First-principles data

Formula	Symmetry	Case	Functional	Remark	Result
SbVSe2Te2	P2/m, #10	+2% biaxial strain in the (100) plane	DFT (PBEsol)	doubtful	energy relative to the unstrained structure 5.756 meV per atom
ordered W0.5Mo0.5Se2	P-3m1, #164	-1.5% uniaxial strain along [11-20], other dimensions held	MACE-MPA-0+D3(BJ) (machine-learned potential)	-	energy relative to the unstrained structure 2.854 meV per atom; uniaxial tensile stress (negative in compression) -3.061 GPa
HgCdSSe	R3m, #160	-4.5% biaxial strain in the (0001) plane, other dimensions held	DFT (PBEsol)	-	energy relative to the unstrained structure 48.83 meV per atom; average of the two in-plane principal stresses (tension taken as positive) -6.889 GPa
cubic Cs3Sb	-	+2.4% biaxial strain in the (110) plane, other dimensions held	PET-OMAD-S (machine-learned potential)	-	energy relative to the unstrained structure 3.219 meV per atom; average of the two in-plane principal stresses (tension taken as positive) 0.576 GPa
Os4Al13	C2/m, #12	-0.75% uniaxial strain along [100]	PET-OMat-S (machine-learned potential)	-	energy relative to the unstrained structure 0.547 meV per atom; uniaxial tensile stress (negative in compression) -1.516 GPa
wurtzite AlAs	-	+1.5% uniaxial strain along [1-100], other dimensions held	DFT (PBE)	-	energy relative to the unstrained structure 1.979 meV per atom; uniaxial tensile stress (negative in compression) 1.803 GPa
Ge2SbGaTe5	P3m1	+1.6% biaxial strain in the (0001) plane	rev-vdW-DF2	-	energy relative to the unstrained structure 2.729 meV per atom; average of the two in-plane principal stresses (tension taken as positive) 0.986 GPa
AlAg2Co	P3m1, #156	+1.5% uniaxial strain along [11-20]	EAM (force field)	-	energy relative to the unstrained structure 1.275 meV per atom; uniaxial tensile stress (negative in compression) 1.715 GPa
antiperovskite Na3OI	-	+2.4% biaxial strain in the (001) plane, other dimensions held	DFT-LDA	-	energy relative to the unstrained structure 5.984 meV per atom; average of the two in-plane principal stresses (tension taken as positive) 1.943 GPa
Hg2Cd2Se3Te	Pm, #6	+4.5% shear strain between [100] and [001]	DFT (PBEsol)	-	energy relative to the unstrained structure 2.226 meV per atom; τ 0.528 GPa
rhombohedral TiBaO3	-	+3% uniaxial strain along [0001]	DFT (PBEsol)	-	energy relative to the unstrained structure 7.423 meV per atom; uniaxial tensile stress (negative in compression) 6.279 GPa
HfTiN2	C2/m	+3% biaxial strain in the (100) plane	MACE-MPA-0 (machine-learned potential)	-	energy relative to the unstrained structure 25.20 meV per atom; average of the two in-plane principal stresses (tension taken as positive) 12.46 GPa